Computed values

| compound | symmetry | case | functional | remark | intraband plasma frequency ωp (E ∥ c) [eV] |
|---|---|---|---|---|---|
| Au2Sn2Sr | I4/mmm, No. 139 | lattice fixed to that of SrAu2Al2 | DFT (r2SCAN) | doubtful | 5.197 |